Relaxed structures from a DFT study of a Si dangling bond (backed by two C and one O) near the interface of SiO2 on 3C-SiC(001)

They can include metastable forms and reference structures, such as a clean host or a free molecule. Learned potentials proposed many of the starting structures, and made any amorphous part.

A periodic cell (C156H7O146Si230, net moment 1 μB), relaxed in HSE06:
539
Lattice="11.1075 11.1075 0 -11.1075 11.1075 0 -0.1106 0.0159 25.7535" pbc="T T T"
O -0.939 1.259 0.012
O -1.671 8.056 0.049
O -6.167 9.184 0.043
O 4.941 9.183 0.047
O 0.643 10.054 0.025
O -7.661 11.361 0.023
O 3.445 11.366 0.025
O -0.929 12.355 0.01
O -1.64 19.097 0.037
O 0.632 21.165 0.026
Si 0.566 4.398 0.499
Si 3.533 5.681 0.492
Si 0.578 15.483 0.514
Si 3.505 16.819 0.513
Si -3.208 4.9 0.569
Si -5.345 7.915 0.633
Si 5.781 7.919 0.621
Si 8.606 9.244 0.614
Si -3.207 15.98 0.564
Si -2.549 9.298 0.65
Si -8.397 12.65 0.685
Si 2.717 12.659 0.69
Si -1.724 2.446 0.835
Si -0.897 6.887 0.839
Si 1.481 8.859 0.781
Si -0.115 11.208 0.847
Si 10.984 11.215 0.842
Si -4.385 12.03 0.81
Si 6.669 12.109 0.775
Si -1.708 13.54 0.841
Si -5.917 14.406 0.819
Si 5.158 14.465 0.848
Si 1.48 19.973 0.778
Si -6.916 10.278 0.925
Si 4.196 10.284 0.924
Si -0.875 17.955 0.854
C 2.077 5.06 1.557
C -6.507 6.834 1.639
C 4.62 6.818 1.617
C 2.071 16.169 1.58
C -3.923 8.555 1.709
C 7.202 8.562 1.688
C -4.626 15.378 1.733
C 6.475 15.41 1.745
C -0.46 3.435 1.774
C -2.189 5.947 1.779
C 0.392 7.762 1.829
C -1.4 10.267 1.811
C 9.702 10.26 1.794
C -9.841 12.042 1.782
C 1.272 12.04 1.786
C -7.272 13.612 1.824
C 3.824 13.628 1.841
C -0.454 14.53 1.785
C -2.188 17.034 1.776
C 0.4 18.862 1.83
C -8.24 9.439 1.888
C 2.872 9.435 1.883
C -5.607 11.128 1.912
C 5.507 11.149 1.896
C -3.04 12.786 1.884
C 8.044 12.793 1.865
Si 2.927 3.83 2.792
Si -5.579 5.582 2.783
Si 5.537 5.565 2.766
Si 1.27 6.398 2.779
Si -3.078 7.247 2.82
Si -7.356 8.088 2.837
Si 3.761 8.08 2.821
Si 2.921 14.944 2.811
Si 1.269 17.505 2.793
Si -3.074 18.35 2.809
Si 0.416 2.195 2.869
Si -1.319 4.699 2.879
Si -0.511 8.997 2.909
Si -4.735 9.817 2.892
Si 6.382 9.829 2.871
Si -9.042 10.74 2.938
Si 2.07 10.735 2.937
Si -2.215 11.512 2.935
Si 8.878 11.515 2.914
Si 0.421 13.295 2.881
Si -3.853 14.114 2.91
Si 7.251 14.126 2.908
Si -1.319 15.794 2.886
Si -0.512 20.104 2.904
Si -6.449 12.397 2.966
Si 4.659 12.402 2.967
C -0.894 1.299 3.94
C 4.229 4.711 3.871
C -0.019 5.566 3.916
C -4.343 6.425 3.93
C 2.518 7.229 3.921
C -1.794 8.106 3.941
C -6.048 8.95 3.933
C 5.069 8.95 3.914
C 4.226 15.825 3.884
C -0.023 16.67 3.923
C -4.34 17.525 3.916
C 2.512 18.339 3.934
C -1.793 19.211 3.935
C 1.679 3.025 3.959
C -2.586 3.862 3.985
C 0.778 9.86 3.98
C -3.479 10.659 4.007
C 7.628 10.663 3.999
C -7.75 11.555 4.019
C 3.362 11.554 4.016
C -0.886 12.405 3.956
C -5.157 13.272 3.993
C 5.949 13.28 3.993
C 1.676 14.132 3.972
C -2.587 14.963 3.991
C 0.773 20.968 3.978
Si -1.741 2.573 5.048
Si 0.817 4.295 5.034
Si -3.469 5.15 5.032
Si 3.379 5.972 5.005
Si -0.9 6.838 5.013
Si -5.189 7.69 5.034
Si 5.922 7.688 5.019
Si 1.656 8.539 5.014
Si -6.891 10.243 5.046
Si 4.223 10.239 5.038
Si -6.035 14.557 5.026
Si 5.072 14.56 5.03
Si 0.814 15.401 5.043
Si -3.469 16.255 5.029
Si 3.375 17.083 5.017
Si -0.904 17.945 5.014
Si 1.65 19.65 5.019
Si -2.622 9.382 5.061
Si 8.484 9.383 5.053
Si -0.055 11.132 5.063
Si 11.046 11.136 5.055
Si -4.321 11.966 5.065
Si 6.787 11.969 5.06
Si -8.597 12.849 5.066
Si 2.514 12.846 5.07
Si -1.741 13.678 5.057
C -0.463 3.435 6.132
C 2.098 5.14 6.117
C -2.18 5.994 6.119
C -6.469 6.84 6.118
C 4.641 6.839 6.107
C 0.376 7.695 6.103
C -3.906 8.536 6.138
C 7.201 8.535 6.13
C -8.181 9.398 6.12
C 2.933 9.395 6.115
C -1.333 10.254 6.127
C 9.772 10.255 6.122
C -5.61 11.106 6.136
C 5.5 11.105 6.132
C -9.883 11.987 6.14
C 1.229 11.985 6.145
C -3.029 12.819 6.13
C 8.079 12.822 6.126
C -7.309 13.698 6.133
C 3.8 13.698 6.136
C -0.464 14.542 6.139
C -4.753 15.405 6.112
C 6.355 15.406 6.116
C 2.095 16.247 6.124
C -2.183 17.101 6.12
C 0.371 18.803 6.106
Si 0.378 2.153 7.229
Si 2.94 3.864 7.214
Si -1.328 4.714 7.213
Si 5.497 5.569 7.198
Si 1.233 6.421 7.196
Si -3.034 7.268 7.22
Si -7.327 8.122 7.205
Si 3.784 8.119 7.2
Si -0.469 8.977 7.202
Si -4.749 9.827 7.221
Si 6.359 9.825 7.216
Si -9.033 10.692 7.213
Si 2.08 10.688 7.213
Si -2.18 11.535 7.21
Si 8.926 11.536 7.206
Si -6.461 12.4 7.213
Si 4.649 12.398 7.213
Si 0.38 13.259 7.233
Si -3.892 14.112 7.192
Si 7.216 14.112 7.192
Si 2.939 14.97 7.218
Si -1.33 15.822 7.216
Si 5.497 16.676 7.203
Si 1.229 17.53 7.2
Si -3.036 18.376 7.218
Si -0.473 20.087 7.201
C -0.908 1.277 8.298
C 1.66 3.015 8.313
C -2.614 3.845 8.29
C 4.217 4.722 8.288
C -0.042 5.575 8.3
C -4.33 6.408 8.291
C 2.494 7.285 8.288
C -1.736 8.13 8.299
C -6.046 8.977 8.297
C 5.063 8.976 8.294
C 0.796 9.835 8.299
C -3.448 10.679 8.294
C 7.659 10.678 8.291
C 3.355 11.549 8.305
C -7.755 11.551 8.304
C -0.906 12.384 8.3
C -5.163 13.256 8.279
C 5.946 13.255 8.279
C 1.661 14.121 8.317
C -2.616 14.952 8.291
C 4.217 15.828 8.29
C -0.044 16.683 8.303
C -4.331 17.515 8.289
C 2.491 18.394 8.291
C -1.739 19.238 8.298
C 0.792 20.944 8.299
Si -1.761 2.553 9.376
Si 0.803 4.297 9.397
Si -3.477 5.123 9.369
Si 3.343 6.004 9.362
Si -0.883 6.86 9.397
Si -5.183 7.691 9.369
Si 5.924 7.691 9.368
Si 1.639 8.56 9.394
Si -2.578 9.411 9.392
Si 8.528 9.411 9.391
Si -6.902 10.263 9.381
Si 4.207 10.261 9.381
Si -0.063 11.105 9.401
Si 11.042 11.106 9.401
Si -4.293 11.972 9.357
Si 6.814 11.97 9.356
Si -8.602 12.841 9.4
Si 2.507 12.839 9.402
Si -1.761 13.661 9.377
Si -6.022 14.543 9.354
Si 5.085 14.541 9.355
Si 0.802 15.404 9.399
Si -3.479 16.231 9.369
Si 3.342 17.111 9.363
Si -0.885 17.968 9.398
Si 1.636 19.67 9.395
C -2.183 5.98 10.42
C -6.496 6.845 10.44
C 4.611 6.845 10.44
C -3.864 8.533 10.422
C 7.243 8.532 10.422
C -5.583 11.129 10.405
C 5.525 11.128 10.405
C -2.185 17.088 10.421
C -0.488 3.408 10.454
C 2.072 5.19 10.479
C 0.384 7.736 10.532
C -8.207 9.412 10.485
C 2.901 9.412 10.486
C -1.313 10.257 10.544
C 9.793 10.257 10.544
C -9.913 11.977 10.476
C 1.195 11.976 10.477
C -3.015 12.793 10.481
C 8.093 12.792 10.48
C -7.29 13.721 10.452
C 3.818 13.719 10.453
C -0.489 14.515 10.457
C -4.755 15.363 10.466
C 6.353 15.362 10.466
C 2.072 16.297 10.481
C 0.383 18.844 10.533
Si -4.723 9.83 11.444
Si 6.384 9.829 11.445
Si 2.952 3.92 11.528
Si -1.363 4.69 11.492
Si 5.47 5.567 11.505
Si -3.017 7.244 11.509
Si -7.346 8.114 11.545
Si 3.761 8.113 11.547
Si -6.414 12.414 11.485
Si 4.693 12.413 11.486
Si -3.877 14.058 11.549
Si 7.23 14.057 11.548
Si 2.952 15.027 11.529
Si -1.363 15.797 11.494
Si 5.471 16.674 11.504
Si -3.018 18.351 11.511
Si 0.356 2.149 11.575
Si 1.217 6.454 11.629
Si -9.056 10.722 11.563
Si 2.051 10.721 11.565
Si -2.167 11.54 11.646
Si 8.939 11.54 11.646
Si 0.356 13.256 11.577
Si 1.217 17.561 11.629
Si -0.464 8.991 11.688
Si -0.465 20.099 11.688
C 1.697 3.023 12.546
C -4.341 6.412 12.519
C -6.009 9 12.477
C 5.097 8.999 12.479
C -7.71 11.594 12.51
C 3.396 11.593 12.512
C 1.697 14.13 12.548
C -4.342 17.519 12.52
C -2.637 3.845 12.601
C -0.118 5.541 12.574
C -3.485 10.615 12.611
C 7.621 10.615 12.612
C -2.638 14.953 12.603
C -0.118 16.648 12.575
C 4.204 4.767 12.672
C -1.758 8.04 12.718
C -5.129 13.198 12.668
C 5.978 13.198 12.668
C 4.205 15.874 12.671
C -1.759 19.148 12.719
C -0.927 1.334 12.823
C 2.496 7.29 12.816
C 0.799 9.925 12.819
C -0.928 12.442 12.827
C 2.498 18.398 12.813
C 0.801 21.032 12.815
Si -5.123 7.757 13.519
Si 5.982 7.755 13.521
Si -6.863 10.286 13.489
Si 4.242 10.285 13.491
Si 0.781 4.265 13.57
Si -3.622 5.075 13.594
Si -8.438 12.93 13.581
Si 2.67 12.93 13.582
Si -6.024 14.538 13.638
Si 5.084 14.538 13.637
Si 0.781 15.372 13.572
Si -3.623 16.184 13.596
Si -2.748 9.276 13.728
Si 8.358 9.275 13.73
Si -4.48 11.73 13.71
Si 6.625 11.73 13.711
Si -1.68 2.805 13.824
Si -1.156 6.556 13.754
Si -1.681 13.913 13.828
Si -1.155 17.663 13.756
Si 3.611 6.141 13.881
Si 1.858 8.77 13.858
Si 3.614 17.249 13.879
Si 1.862 19.877 13.852
Si 0.199 0.277 13.953
Si 0.198 11.387 13.961
O -0.356 3.514 14.429
O -2.479 5.849 14.435
O -6.233 7.036 14.404
O 4.873 7.033 14.406
O -4.013 8.5 14.44
O 7.092 8.499 14.441
O -7.93 9.543 14.41
O 3.175 9.541 14.414
O -5.781 11.033 14.397
O 5.324 11.032 14.398
O -7.249 13.732 14.408
O 3.859 13.731 14.408
O -0.357 14.621 14.433
O -4.83 15.387 14.407
O 6.278 15.386 14.406
O -2.479 16.957 14.436
H 1.71 4.899 14.464
O -9.554 12.173 14.46
O 1.554 12.174 14.464
H 1.712 16.008 14.464
H -1.894 9.786 14.79
H 9.208 9.783 14.795
O -0.254 6.592 15.084
O -3.59 11.737 15.053
O 7.513 11.74 15.054
O -0.252 17.695 15.085
O -2.547 2.805 15.215
O -2.55 13.913 15.219
O 1.165 8.594 15.305
O 1.174 19.695 15.298
O 3.21 5.716 15.4
O 10.669 11.179 15.449
O 3.217 16.824 15.398
O -0.438 11.188 15.461
Si 0.438 7.496 16.205
Si -3.219 12.8 16.19
Si 7.892 12.802 16.189
Si 0.448 18.6 16.201
Si -0.554 0.765 16.918
O 2.079 4.079 16.949
Si 2.656 5.58 16.9
H 5.917 9.591 16.945
Si -0.556 11.877 16.934
O 2.088 15.181 16.936
Si 2.665 16.684 16.899
O 0.207 2.187 16.964
H -5.19 9.607 16.98
O -4.538 13.188 17.024
O 6.579 13.202 17.026
O 0.214 13.293 16.991
O 1.454 6.642 17.111
O -0.654 8.163 17.148
O 1.463 17.747 17.109
O -0.641 19.281 17.136
O -2.126 12.186 17.186
O 8.984 12.176 17.177
Si 1.166 3.115 17.853
O -5.138 9.601 17.937
O 5.951 9.577 17.902
Si 1.183 14.23 17.861
O -5.391 15.389 17.984
O 5.748 15.4 18.015
O 3.708 5.87 18.09
O -0.074 10.925 18.141
O 3.717 16.962 18.093
O -0.054 22.033 18.122
O 6.091 6.929 18.182
O -5.029 6.952 18.21
O -2.851 8.332 18.43
Si -5.029 13.875 18.405
Si 6.101 13.879 18.416
O -2.854 19.443 18.39
Si 5.218 5.664 18.642
Si -1.334 7.875 18.58
O -8.954 13.182 18.595
O 2.176 13.205 18.614
Si -1.337 18.991 18.558
Si -4.43 8.371 18.703
Si 6.675 8.356 18.668
Si 5.225 16.779 18.662
O 0.317 4.081 18.837
O 0.351 15.216 18.84
O -1.279 6.285 18.897
O -1.279 17.399 18.867
O -6.321 13.144 19.099
O 4.81 13.143 19.105
O -3.744 13.905 19.383
O 7.394 13.886 19.384
Si -0.509 10.466 19.634
O -0.579 19.947 19.643
Si -0.508 21.58 19.611
Si -0.56 5.097 19.73
O -0.563 8.833 19.657
Si -7.822 13.29 19.729
Si 3.314 13.293 19.744
Si -0.559 16.22 19.712
O -2.008 10.968 19.95
O 9.101 10.995 19.895
O 5.42 5.533 20.241
O -4.649 8.604 20.293
O 6.457 8.583 20.258
O 5.423 16.655 20.264
O 3.135 3.655 20.351
O 3.195 14.757 20.388
O -1.651 15.259 20.412
O -1.653 4.151 20.457
Si -2.936 3.203 20.737
O -10.661 11.173 20.71
O 0.457 11.174 20.718
Si -2.939 14.332 20.718
O 0.378 5.926 20.756
O 0.341 17.061 20.76
O 2.041 8.223 20.904
O 6.666 11.128 20.909
O -4.455 11.155 20.912
O -8.259 12.284 20.922
O 2.867 12.275 20.924
O 2.019 19.344 20.894
O -6.817 9.738 21.116
O 4.312 9.722 21.138
Si -2.874 11.411 21.227
Si 8.251 11.385 21.201
Si 5.915 9.722 21.27
Si -5.216 9.756 21.278
O 2.889 5.899 21.474
Si 1.535 6.771 21.467
O 8.554 12.944 21.521
O -2.558 12.973 21.507
O 2.855 17.014 21.455
Si 1.51 17.896 21.464
O -3.912 15.189 21.65
O -3.945 4.034 21.654
Si -5.194 16.14 21.696
Si 5.931 16.157 21.715
Si 3.207 4.364 21.791
Si -9.526 11.67 21.751
Si 1.599 11.668 21.754
Si 3.214 15.498 21.813
Si -8.11 9.134 21.864
Si 3.011 9.127 21.877
O 8.712 10.394 22.423
O -6.409 15.315 22.369
O 4.695 15.404 22.43
O -8.96 10.357 22.485
O 2.158 10.352 22.487
O -2.454 10.481 22.508
O -4.71 6.288 22.603
O -4.809 17.376 22.623
O -4.834 9.521 22.844
O 6.341 9.451 22.816
O 0.992 1.571 22.899
O 2.146 3.823 22.852
O 1.017 12.677 22.904
O 2.147 14.944 22.861
O 1.136 6.988 23.032
O 1.12 18.119 23.031
O -7.658 8.181 23.091
O 3.453 8.187 23.116
O -2.885 18.902 23.349
O -2.932 7.913 23.434
Si 7.871 9.383 23.378
Si -3.324 9.489 23.454
Si 1.449 2.808 23.869
Si -3.978 6.773 23.934
Si 1.467 13.915 23.875
Si -3.985 17.837 23.909
Si 2.387 7.351 23.996
Si 2.375 18.48 23.991
O 3.03 6.084 24.717
O 2.977 17.21 24.741
O 0.395 3.611 24.808
O 0.404 14.692 24.826
O -3.402 16.669 24.839
O -3.348 5.62 24.854
O 8.073 9.866 24.91
O -5.076 7.314 24.966
O 6.093 7.367 24.95
O -3.188 9.992 25
O -8.672 13.465 25.053
O 2.463 13.478 25.056
O 1.973 19.354 25.232
O 1.949 8.183 25.254
H 7.059 11.344 25.436
O -2.605 3.567 25.724
O -0.242 5.792 25.715
O -5.286 13.239 25.732
O 5.766 13.327 25.739
O -2.586 14.656 25.724
O -6.755 15.566 25.732
O 4.33 15.613 25.746
O -0.223 16.873 25.718
